Calculated properties

Calculations on the (010) surface of PbK$_{2}$SeTe in P2$_{1}$/m, No. 11 (13.5 Å film) with HSE06 yield an electron affinity of 2.46 eV.